Computed values

formula; symmetry; system; method; remark; ¹⁷O A-tensor eigenvalue of smallest magnitude [MHz]; oxygen-17 hyperfine interaction tensor eigenvalue with the middle absolute value [MHz]; largest-magnitude principal value of the ¹⁷O hyperfine tensor [MHz]; core spin-polarisation contribution to A_iso(¹⁷O) [MHz]
monoclinic HfO2; P21/c; Hg on Hf's site, charge -3, spin 1/2, about C1 symmetry, nucleus: O with 3 Hf at 2.09 to 2.14 Å, 2.59 Å from the atom with the most spin; HSE06 hybrid DFT; this charge is never the stable one; -41.3; -41.4; -58.3; 3.88
α-Al₂O₃; -; Pt_Al, charge 0, spin 1/2, about C1 symmetry, nucleus: O with 3 Al at 1.81 to 1.96 Å and 1 Pt at 2.19 Å, 2.19 Å from the atom with the most spin; HSE06 hybrid DFT; -; -69.6; -69.8; -150; 21.5
wurtzite ZnO; P63mc; Ag on Zn's site next to N on O's site, charge -1, spin 1/2, about C3v symmetry, nucleus: O with 4 Zn at 1.95 to 2.02 Å, 3.08 Å from the atom with the most spin, mean of 3 alike; HSE06 hybrid DFT; -; -7.49; -7.57; -16.5; 2.22
MgO; Fm3̄m, no. 225; Na_Mg-Na_Mg associate, charge 0, spin 1, about D2h symmetry, nucleus: O with 4 Mg at 2.05 to 2.19 Å and 2 Na at 2.30 Å, with the most spin, mean of 2 alike; HSE06 hybrid DFT; HSE06, which gave the structure, may spread the hole too far; 34.2; 34.4; -118; 42.7